compound  space group  method  magnetic moment [μB per atom]
strontium gallate  I-4, no. 82  hybrid DFT (HSE06)  0.0
MnPtAs4  P2/m, no. 10  DFT (r2SCAN)  0.0
Hg2As3I  C2/c, no. 15  r2SCAN+rVV10  0.0
BaPdSb2  Cmcm, no. 63  r2SCAN+rVV10  0.0
TaOI2  C2/m, no. 12  rev-vdW-DF2  0.0
rhenium ditelluride  P-1, no. 2  rev-vdW-DF2  0.0
K2Ag2SnSe4  C222, no. 21  r2SCAN+rVV10  0.0
magnesium thiocyanate  Pnnm, no. 58  DFT (r2SCAN)  0.0
Rb4BaCaAg2  P3m1, no. 156  r2SCAN+rVV10  0.0
TiNiP  Pnma  DFT (r2SCAN)  0.0
wurtzite-derived zinc antimony nitride  -  hybrid DFT (HSE06)  0.0
ThBe2H2  Pmna, no. 53  DFT (r2SCAN)  0.0